## the second transition state in the aqueous cleavage of the Si-N bond of Si(NHSiH3)(OH)2-NHSiH3 (a cluster model of silicon nitride) by water (helped by H3PO4), 3 further explicit waters, etchant at 1 mol/L, associative path; at this point: H transfer
ωB97M-V/SMD//B3LYP-D4 results
Wiberg bond order between the central Si and the leaving N: 0.41
IAO partial charge of the central Si: 1.79 e
net atomic charge of the leaving N from IAO population analysis: -0.94 e

## hcp Ru(0001) / Y-terminated C15 Al2Y(111) junction, ordered bottom → top, 4:1 lateral supercell, strained ≤1.3%, close-packed directions in parallel
r2SCAN + Landauer transport results
remark: this method missed its lab check on sharp joins of pure metals; an idealized interface
specific resistance: 2.59 fΩ m²
average reflection probability R for electrons incident from the lower Ru side: 85.3 %
mean electron reflection probability, upper Al2Y side: 40.7 %
ballistic Landauer conductance per unit area: 0.2427 ×10¹⁵ S/m²

## amorphous SiO2 with 4.1 OH per nm², H2 adsorbed on a full inhibitor layer of trimethoxy(phenyl)silane (bound by SiPh(OMe)3 + H* → SiC8H11O2* + CH4O; 2.1 per nm²), 1.45 nm² cell
ωB97M-V//r2SCAN+rVV10 results
remark: r2SCAN+rVV10 missed its lab check on layers' densities and losses; one patch of a glass that a learned potential made; the slab has a lower form
E_ads of the molecule (negative = bound): -0.05 eV

## clean TiSi2(001) with the C54 structure, reaction MoCp2H2 → C10H11Mo* + H* (by C-H scission, with further changes of bonds; MoCp2H2 = bis(cyclopentadienyl)dihydridomolybdenum), 1.57 nm² surface unit cell
optB88-vdW//r2SCAN+rVV10 results
remark: not checked against measurements; other bonds change too; the slab has a lower form
E(adsorbed products) − E(separated reactants): -2.44 eV

## Br adsorbed on clean Ge(100)-p(2×2) with tilted dimers, 4.7 atoms/nm², removal of one surface atom as GeBr2(g), surface unit cell of 1.28 nm²
HSE06//r2SCAN+rVV10 results
remark: not checked against measurements; an upper bound
lowest removal energy found among the sites, with any ligands supplied by the surface: 3.08 eV

## zinc-blende Si0.5Ge0.5, diffusion of interstitial hafnium, an ordered alloy, path: the lowest for long-range travel, charge +1
PBEsol results
remark: a change of spin could lower the barrier; not checked against measurements
lowest principal component of the activation elastic dipole tensor, transition state minus the orientation average of the ground state (positive if the crystal expands): 0.7 eV
middle principal value of the elastic dipole difference between the transition state and the orientational average of the ground state, positive for expansion: 8.5 eV
ΔP_max, largest principal elastic dipole of the transition state after subtracting the orientation-averaged ground-state dipole (positive for dilatation of the crystal): 8.5 eV

## hydroxylated α-Al2O3(0001), with 15.3 bridging OH per nm², recoil ejection of OH from the surface, COM kick to OH along the outward normal, E_recoil = 8.56 eV, 2 O-Al bonds to slab, group's O at depth 0.86 Å from topmost atom, A_cell = 1.37 nm², T = 0 K, one run
r2SCAN molecular dynamics results
remark: the fragment may still share charge with the slab where its flight was stopped
largest force drawing OH back toward the surface: 2.86 eV/Å
outward normal displacement Δz of OH at the force maximum: 0.63 Å
outgoing polar angle θ_out of OH at the point of escape: 13 degrees
lateral kinetic energy of OH as it clears the surface: 0.11 eV
internal kinetic energy E_kin,int of OH on clearing the surface: 0.05 eV
total kinetic energy of the slab atoms at the moment the OH comes clear: 0.84 eV

## B-tantalum(V) oxide, As(O), 8f site, 2-fold Ta coordination, ⟨d⟩ = 1.92 Å
HSE06 results
remark: the host's gap is unsure; not checked against measurements
E(+3/-1) - E_VBM: 3.77 eV
E_CBM - E(+3/-1): 0.99 eV

## a free-standing (001) film of 10 cation layers cut from rutile (P42/mnm) TiO2, at -2% biaxial strain, bare
r2SCAN+rVV10 results
remark: not checked against measurements; the k-mesh can miss a band edge
electron affinity χ referenced to the bulk CBM on the side with the higher vacuum level: 3.83 eV
depth of the bulk conduction band minimum below vacuum on the lower-vacuum-level side: 3.82 eV

## the gas-phase ligand exchange Ir(acac)(CO)2 + SiH2Cl2 → IrH(CO)2 + SiHCl2OC(CH3)(CHC(CH3)(O)), acac: acetylacetonate
ωB97X-D3(BJ) results
reacting Ir-O bond length in reactant 1: 2.04 Å
first-reactant Mayer bond order for the Ir–O bond that undergoes reaction: 0.94
Hirshfeld charge of Ir in the first reactant: 0.09 e
separation between the Si and H atoms of the second reactant's reacting bond: 1.47 Å
Mayer bond order of the reacting Si-H bond in the second reactant: 0.94
charge on the silicon centre in the second reactant by Hirshfeld partitioning: 0.35 e

## the gas-phase dissociation CaCl2⁺ → CaCl⁺ + Cl
ωB97M-V//ωB97X-D3(BJ) results
remark: not checked against measurements
dissociation energy at 0 K: 1.19 eV

## a-In–Ga–Zn–O with cation ratio In:Ga:Zn = 3:1:1, In atom (bonded to 4 O and 1 H; to 5 O without the defect; 1.91 Å from the defect) at an O vacancy holding one H (charge +1; as H on metal; the missing O was bonded to 1 In and 3 Zn; nearest metals In at 2.0 Å, Zn at 2.1 Å, Zn at 2.2 Å, Zn at 2.7 Å and Zn at 3.2 Å)
r2SCAN results
remark: not checked against measurements; a learned potential made the glass; without the cell's charged background, about 0.2 eV higher per unit of positive charge; with the core hole its sign may differ
In 1s binding energy shift without final-state effects, relative to the In average in the defect-free film: 0.86 eV
initial-state ΔBE(In 1s) vs. the same atom without the defect: 0.42 eV

## monoclinic hafnium dioxide, V(O)–V(O), S = 1/2 center of charge -3 and roughly C_i (inversion) symmetry, on one O site coordinated by 4 Hf at 2.20 Å on average and another by 4 Hf at 2.20 Å on average
DD-PBE0 on HSE06 geometries results
total spin-up minus spin-down population of the Hf atoms: 0.74 electrons
total spin-up minus spin-down population of the O atoms: 0.26 electrons

## reaction CoCp2* → Co(cyclo[CCHCHCHCH])(Cp)* + H* on Al/Co-terminated CoAl(110)
optB88-vdW//rev-vdW-DF2 results
remark: this method puts whole depositions too far uphill; the program warned about an electronic state
reaction energy relative to isolated adsorbed species, without coadsorbate interactions: -1.78 eV

## reaction cod* → cyclo[CCH2CH2CHCHCH2CH2CH]* + H* on Rh(211), cod: 1,5-cyclooctadiene
optB88-vdW//rev-vdW-DF2 results
remark: the same calculation in rev-vdW-DF2 missed its lab check
barrier height from the adsorbed reactant to the transition state: 0.56 eV
E_TS − E(gas-phase reactant): -2.13 eV

## the gas-phase dissociative electron attachment e⁻ + TiCp(OH) → Ti(OH)⁻ + Cp
r2SCAN-D4//ωB97X-D3(BJ) results
remark: not checked against measurements
thermochemical onset at 0 K: 3.81 eV